First-principles data

formula; space group; case; method; remark; step dipole moment per period (positive if it lowers the work function) [D]
Co; P63/mmc; step along [-12-10] on the (10-10) surface, unreconstructed, terrace ending in a close pair of planes, one layer high, from the vicinal (40-41) surface with terraces 15.8 Å wide, second lowest-energy edge termination in PBEsol, whose least coordinated atom is Co with 6 neighbours; r2SCAN+rVV10 on rescaled PBEsol geometries; such dipoles came out smaller than the few measured ones; 0.237